We ran BEEF-vdW on rev-vdW-DF2 geometries on an ordered monolayer of the alkyne C20H38 (R-C≡CH → RCC* + ½ H2, R = octadecyl) on bare Ir(111) (4.49 molecules per nm², 2 per cell) (remark: not checked against measurements) and found that its work function of the unfunctionalized surface is 5.72 eV.
We ran HSE06 on r2SCAN geometries on a Zn atom (bonded to 4 O; 3.97 Å from the defect) at an O vacancy (charge +2; the missing O was bonded to 3 In and 1 Ga; nearest metals In at 2.2 Å, In at 2.3 Å, Ga at 2.4 Å, In at 2.5 Å and In at 3.3 Å) in amorphous In-Ga-Zn oxide (In:Ga:Zn = 2:1:1) (remark: such values missed their lab check; a learned potential made the glass) and found that its ⁶⁷Zn NMR quadrupolar coupling parameter C_Q is 26.1 MHz.
When ZrSSe stacked AbC AcB on a PtSe2 layer, its S side down and Se side up (S-Zr-Se) (sites lettered from the bottom, anions in capitals, strained to a common lattice) is calculated with rev-vdW-DF2 (remark: not checked against measurements), the potential step (top vacuum minus bottom vacuum) is 88.1 mV, the in-plane rigid-layer mode frequency is 12.0 cm-1 and the interlayer breathing mode of rigid layers is 27.9 cm-1.
We ran binary-encounter-Bethe (BEB) theory on G0W0 levels//ωB97X-D3(BJ) on gaseous RhO2 (name: rhodium dioxide) (remark: not checked against measurements) and found that its k_ion (Maxwellian electrons, kBT = 2 eV) is 1.3e-16 m³/s, its k_ion (Maxwellian electrons, kBT = 3 eV) is 1.2e-15 m³/s, its k_ion (Maxwellian electrons, kBT = 5 eV) is 9e-15 m³/s and its k_ion (Maxwellian electrons, kBT = 10 eV) is 5e-14 m³/s.
When a-W54N36O10 (melt-quenched) is calculated with LDA on PBEsol geometries (remark: a learned potential made the glass), the Fermi-level density of states is 0.42 states/(eV atom).
When an orthorhombic (Pca2_1) Hf0.5Zr0.5O2(001) ferroelectric capacitor with W(110) electrodes at zero bias (8 cation planes thick, ordered alloy, bcc W strained to fit the film, single domain, polarization counted from cubic fluorite, with Ge in place of all the outermost cations at its top interface, polarized toward the top interface) is calculated with r2SCAN+rVV10 (remark: not checked against measurements; an interface reacted), the Pz(mid-film structure) − Pz(cubic fluorite) at zero field is 52.7 μC/cm², the D-field in the middle of the film is 52.4 μC/cm² and the strain normal to the interface at the film's mid-thickness, taking bulk with the same in-plane lattice as zero is 0.1 %.
We ran PBEsol on HSE06 geometries on Zr incorporated on the Si sublattice complexed with C incorporated on the O sublattice in alpha-quartz silica (No. 154) (charge +1, spin 1/2, about C1 symmetry) (remark: a lower, rearranged state exists) and found that its combined contribution of all carbon atoms to the net spin magnetisation is 0.57 electrons, its combined contribution of all oxygen atoms to the net spin magnetisation is 0.29 electrons, its combined contribution of all silicon atoms to the net spin magnetisation is 0.05 electrons and its combined contribution of all zirconium atoms to the net spin magnetisation is 0.09 electrons.
We ran HSE on Se substituted for the threefold-coordinated N of a dangling bond backed by three Ga, near the Al2SiO5/GaN(0001) interface (1.2 Å into the GaN from interface 2, the N face, (000-1), of GaN against Al2SiO5) (remark: one site in one model) and found that its spin-only total magnetic moment of the supercell, charge state 0 is 0.00 μB, its closest-neighbor bond length of the Se atom, to Ga, charge state 0 is 2.340 angstrom and its intrinsic atomic orbital (IAO) partial charge of Se in charge state 0 is -0.03 e.
We ran r2SCAN+rVV10 on the etch step (*Ge)2(*GeH)Ge• + CF4(g) → (*Ge)2(*GeH)GeF + CF3(g) (the dangling bond taking F from CF4) on Ge(100)-(2×1):H with one H per dimer atom (1.28 nm² cell) (remark: not checked against measurements) and found that its binding energy of the reactant to the surface (negative if bound) is -0.20 eV, its overall reaction energy (isolated reactants to isolated products) is 0.67 eV, its ΔE (separated reactants → adsorbed products) is 0.49 eV and its desorption energy E_des of the volatile product is 0.18 eV.
We ran r²SCAN on Si at a Σ = 11 (113)[1-10] symmetric tilt GB in body-centred cubic W (substituting on the most open W site, one solute atom per 1.00 nm²) (remark: this method missed its lab check) and found that its solute binding energy relative to a substitutional site in bulk W, negative if bound is 0.05 eV.
We ran HSE on Fe incorporated on the Ga sublattice complexed with Be incorporated on the Ga sublattice in gallium nitride (GaN) (in its lowest form at each charge) (remark: not checked against measurements) and found that its relaxation volume of the defect with charge -1, electron chemical potential at the VBM is -6.1 Å^3, its relaxation volume of the defect with charge -1, electron chemical potential at the CBM is -12.2 Å^3, its sensitivity of the defect formation energy to biaxial tensile strain in the (001) plane, charge state -1, electron chemical potential at the VBM is 135 meV/%, its lowest slope of formation energy vs. tensile strain among defect orientations, uniaxial stress along [100], charge -1, Fermi level at the valence band maximum is 45 meV/% and its max. dE_f/dε over orientations (uniaxial stress ∥ [100], tensile ε > 0, q = -1, EF = E_VBM) is 48 meV/%.
We ran RPBE on rescaled r2SCAN geometries on a free-standing 0.44 nm thick (100) film of OsSi (Pm-3m) (3 atomic layers, both faces Si-terminated, 300 K, current along [011]) (remark: not checked against measurements) and found that its ballistic conductance normalised to width is 4.98 G₀/nm, its specific ballistic conductance Gb/A is 0.867 ×10¹⁵ S/m², its Sharvin conductance per unit area relative to the bulk value is 1.80 and its σ/σ_bulk in the constant relaxation time approximation with τ = τ_bulk is 0.932.
We ran PBE0-D3(BJ)//ωB97X-D3(BJ) on the reactant complex of the gas-phase protolysis TaHCp2Cl2 + HCl → TaCp2Cl3 + H2 (singlet) (remark: not checked against measurements) and found that its relative enthalpy ΔH at 298 K (isolated reactants taken as zero) is -39.5 kJ mol⁻¹.
We ran rev-vdW-DF2 on adsorbed SiH3CH3 on the silicon-terminated (111) surface of NiSi2 already bearing 7.8 CO per square nanometer (1.15 nm² cell) (remark: an adsorbed state may be short-lived; the layer has a lower arrangement that the search missed; the layer is metastable) and found that its d_C–H of the adsorbed species is 1.10 angstrom, its d_C–Si of the adsorbed species is 1.88 angstrom and its max. Si-H bond length (adsorbate) is 1.50 angstrom.
When the aqueous reaction Si(OH)2(NHSiH3)(OP(O)(OH)2) + H2O2 → SiH3(NH2) + Si(OH)2(OOH)(OP(O)(OH)2) (undissociated molecules at 1 mol/L in pure water, no explicit solvent) is calculated with PBE0-D3(BJ)/SMD//B3LYP-D4 (remark: checked against only a few measurements), the ΔG_rxn at 25 °C is -7.5 kJ mol⁻¹.
When the oxygen vacancy near the interface between HfO2 and In-terminated InP(001) (2.1 Å into the amorphous HfO2 from interface 1, the upper cation-terminated (001) face of InP against HfO2, at a site bonded to 3 Hf) is calculated with HSE (remark: one site in one model; includes a wider rearrangement of the stack; the carrier is trapped on other atoms nearby; not converged with the cell's size; a lower structure may be missing; this method missed its lab check), the spacing of the (q/q−1) and (q+1/q) charge transition levels, U_eff = ε(q/q−1) − ε(q+1/q), at q = +1 is -3.47 eV.
When an F atom (bonded to C) of intact adsorbed CF3 on adsorbate-free Mo (110) facet (coverage 0.89 per nm²) is calculated with RPBE ΔSCF on r2SCAN+rVV10 geometries (remark: its lab check passed, but had no case like this), the F 1s core-level binding energy relative to EF (calibrated against one experimental peak) is 686.96 eV.
We ran r²SCAN on A1 (fcc) Cu as an ideal crystal (pulled normal to (114) at 0 K with the lateral lattice held and no shear, in its smallest cell, which allows no slip) and found that its average lateral stress at the peak of the normal stress, tension taken as positive is 16.2 GPa.
We ran PBEsol ΔSCF on r2SCAN+rVV10 geometries on a C atom (bonded to H and 2 O, and to O of the surface) of intact adsorbed HCOOH on surface-hydroxylated bixbyite-structured In2O3(111) bearing 3.4 bridge-bonded OH per nm² (coverage 0.56 per nm²) (remark: not checked against measurements; at best metastable, as a reacted form is lower) and found that its C 1s binding energy shift vs. gaseous HCOOH (reference C bonded to H and 2 O) is -2.76 eV.
When polar orthorhombic (Pca21) ZrO2 ((101) film at +1% biaxial strain, lowest unconstrained path found for polarization reversal in 32 formula units) is calculated with r2SCAN+rVV10, the V/N_cation at the transition state is 34.16 Å^3 and the calculated bandgap (at the transition state) is 4.6 eV.
We ran PBEsol on r2SCAN geometries on H-free amorphous silicon oxycarbide (9% C) with one extra Ni atom (charge 0, mean over cells' lowest sites) (remark: not checked against measurements; the glass is a bond-switching model) and found that its formation energy in the Ni-rich limit (bulk Ni reference) is 2.05 eV and its solution energy relative to a free Ni atom is -3.41 eV.
When a free-standing (001) film of 6 cation layers cut from polar orthorhombic (Pca21) HfO2 (polar axis c, with 3 H2O taken up on each face per 26 Å² cell, faces named by its polarization as cut) is calculated with HSE06 on r2SCAN+rVV10 geometries (remark: not checked against measurements; the film left that phase as it relaxed, and what it became depends on the search), the surface excess energy per unit area relative to the parent crystal and gaseous H2O at 0 K, averaged over both sides is -0.426 J m-2 and the energy measured from the monoclinic (P21/c) bulk and a reservoir of free H2O at 0 K is -43.6 meV per cation.
We ran r2SCAN on r2SCAN+rVV10 geometries on the reaction Si-O + NH3 → Si-NH2 + H-O of one molecule with one Si-O bond in amorphous La2Si2O7 (at one 1.64 Å bond picked for a low product, with the attacked Si bonded to 4 O, and the leaving O to 1 Si and 2 La at angles of 86° and 165° to the bond) (remark: barely checked against measurements; a learned potential made the glass; other bonds change too; probably about 0.2 eV too low, to judge by coupled cluster on molecules; the search is unsure in glasses with a metal) and found that its transition-state energy relative to the gas-phase molecule and pristine glass is 1.98 eV.
When a 3-atom Rh cluster on Si(111), with one H on each top Si atom (lowest form found, including any reaction with the surface) is calculated with r2SCAN+rVV10 (remark: an atom lies within the surface; the lowest form lies wholly beneath the top layer; it reacts with the surface, and a lower structure may well be missing), the shortest bond length to surface Si is 2.32 angstrom.